Computed values

At the DFT-PBEsol level, rocksalt yttrium arsenide (space group Fm-3m, #225) shows a Poisson's ratio (Hill) of 0.228, a longitudinal sound velocity vl (polycrystalline) of 5.218 km/s, a vt (polycrystal) of 3.098 km/s and a ΘD (elastic) of 355.3 K. According to DFT-PBEsol, antiperovskite AlLa3N has a Poisson's ratio (Hill) of 0.238, a longitudinal sound velocity vl (polycrystalline) of 4.715 km/s, a vt (polycrystal) of 2.763 km/s and a ΘD (elastic) of 310.0 K. At the DFT-PBEsol level, CdZrCu4 (space group F-43m) shows a Poisson's ratio (Hill) of 0.294, a longitudinal sound velocity vl (polycrystalline) of 5.164 km/s, a vt (polycrystal) of 2.787 km/s and a ΘD (elastic) of 384.1 K. At the DFT (r2SCAN) level, CsCl-type cesium bromide shows a Poisson's ratio (Hill) of 0.249, a longitudinal sound velocity vl (polycrystalline) of 2.536 km/s, a vt (polycrystal) of 1.467 km/s and a ΘD (elastic) of 141.2 K. Experiment gives it a Poisson's ratio of 0.26 (cubic, 293 K, polycrystal average from single-crystal data), a longitudinal speed of sound of 2.478 km/s (CsCl type, single crystal, 298 K, Hill average of single-crystal constants, ultrasonic pulse), a transverse speed of sound of 1.393 km/s (CsCl structure, polycrystal, derived from elastic constants and density, VRH average) and a Debye temperature of 125 K. At the SOGGA level, TiTaWAl (space group F-43m) shows a Poisson's ratio (Hill) of 0.349, a longitudinal sound velocity vl (polycrystalline) of 4.963 km/s, a vt (polycrystal) of 2.388 km/s and a ΘD (elastic) of 317.2 K. According to DFT-PBEsol, Ta3HfCN3 (space group Pm-3m, #221) has a Poisson's ratio (Hill) of 0.281, a longitudinal sound velocity vl (polycrystalline) of 6.187 km/s, a vt (polycrystal) of 3.413 km/s and a ΘD (elastic) of 512.5 K. According to DFT-PBEsol, WVCSi (space group Pmm2) has a Poisson's ratio (Hill) of 0.314, a longitudinal sound velocity vl (polycrystalline) of 6.339 km/s, a vt (polycrystal) of 3.299 km/s and a ΘD (elastic) of 476.3 K. According to MACE-MPA-0 (machine-learned potential), ZnCu3O4 (space group P-43m, #215) has a Poisson's ratio (Hill) of 0.452. At the WC level, Y3ScO (space group Pm-3m) shows a Poisson's ratio (Hill) of 0.304. At the DFT (r2SCAN) level, zincblende indium(III) phosphide (space group F-43m, #216) shows a Poisson's ratio (Hill) of 0.284, a Vickers hardness (empirical model) of 5.240 GPa, a longitudinal sound velocity vl (polycrystalline) of 4.943 km/s, a vt (polycrystal) of 2.716 km/s and a ΘD (elastic) of 305.3 K. In experiments on InP (F-43m), the Poisson's ratio is 0.36, the Knoop hardness is 535 kgf/mm² (sphalerite, H15 load), the longitudinal speed of sound is 5.13 km/s, the transverse speed of sound is 3.1 km/s (zincblende, 300 K) and the Debye temperature is 321 K. According to DFT-PBEsol, TiNbGe2 (space group P2/m, #10) has a Poisson's ratio (Hill) of 0.309, a longitudinal sound velocity vl (polycrystalline) of 5.571 km/s, a vt (polycrystal) of 2.929 km/s and a ΘD (elastic) of 386.9 K. According to DFT-PBEsol, AgRhMo (space group Imm2, #44) has a Poisson's ratio (Hill) of 0.307, a longitudinal sound velocity vl (polycrystalline) of 5.644 km/s, a vt (polycrystal) of 2.978 km/s and a ΘD (elastic) of 403.2 K.